## the aqueous cleavage of the Si-Ge bond of SiH2-Ge on an edge of a ten-atom cage cut from silicon and capped with H, as on a (100) face, with Si elsewhere (a cluster model of SiGe) by HF2⁻, 3 further explicit waters, etchant at 1 mol/L, associative path
LC-ωPBE-D3(BJ)/SMD//B3LYP-D4 results
remark: this method missed its lab check; rough, as its top isn't a saddle; ωB97M-V's barriers for Ge and SiGe are far above those from measured etch rates
Gibbs energy barrier at 25 °C (largest rise from the reactants or any minimum reached first): 101.7 kJ/mol
log10 of the Eyring rate per bond in s⁻¹ (25 °C, 1 mol/L of etchant): -5.0

## the aqueous cleavage of the Ti-O bond of TiF3-OSi(OH)3 (a cluster model of a silicate of Ti) by F⁻, 3 further explicit waters, etchant at 1 mol/L, an alternative to the lowest path found, a path on which the metal first binds the new group
LC-ωPBE-D3(BJ)/SMD//B3LYP-D4 results
remark: this method missed its lab check; the vibrations don't confirm a saddle; the metal has fewer neighbors than in many solids, so may react far more easily than its film; the metal may hold too few waters; ωB97M-V's barriers on metals are below measured ones; forms with a further bridge, which can be much lower, were left out
Gibbs energy barrier at 25 °C (largest rise from the reactants or any minimum reached first): 46.7 kJ/mol

## the aqueous cleavage of the Al-As bond of Al(OH)2(H2O)-AsH2 (a cluster model of AlAs) by HF, 3 further explicit waters, etchant at 1 mol/L, an alternative to the lowest path found, direct path with no adduct
ωB97M-V/C-PCM//B3LYP-D4 results
remark: this method missed its lab check; the metal has fewer neighbors than in many solids, so may react far more easily than its film; the metal may hold too few waters; ωB97M-V's barriers on metals are below measured ones
Gibbs energy barrier at 25 °C (largest rise from the reactants or any minimum reached first): 58.7 kJ/mol

## cleavage of the Si–Si bond in the Si cluster model SiH2(SiH3)-SiH3 by aqueous F⁻, 2 added explicit waters, c(etchant) = 1 mol/L, along the associative path
DLPNO-CCSD(T)/CBS//B3LYP-D4 plus ωB97M-V/SMD solvation results
remark: this method missed its lab check; rough, as its top isn't a saddle
Gibbs energy barrier at 25 °C (largest rise from the reactants or any minimum reached first): 91.3 kJ/mol
log10 of the Eyring rate per bond in s⁻¹ (25 °C, 1 mol/L of etchant): -3.2